Task: estimate the r²SCAN result for interstitial H next to interstitial N in monoclinic HfO2 (P21/c) (charge +2, C1 symmetry, atom: the defect's H, with 1 N and 2 Hf as neighbours) (remark: the structure may be metastable in r2SCAN).
Answer: distance H···O (to the nearest acceptor that the N-H faces) 2.04 Å, distance N···O (to the nearest acceptor that the N-H faces) 2.41 Å and angle N-H···O (to the nearest acceptor that the N-H faces) 98 degrees

Task: estimate the r²SCAN result for a H–Ga defect pair (Hᵢ–Ga_In) in bixbyite indium sesquioxide (charge +1, C1 symmetry, atom: the defect's H, with 1 O as neighbours).
Answer: distance H···O (to the nearest acceptor that the O-H faces) 1.78 Å, distance O···O (to the nearest acceptor that the O-H faces) 2.57 Å and angle O-H···O (to the nearest acceptor that the O-H faces) 135 degrees